Q: What does mBEEF give for Pd substituting for Ir in B2 IrAl (Pm-3m) (1 in 16)?
A: The mean density of states in a window of roughly ±0.4 eV centred on E_F is 0.332 states/eV per atom.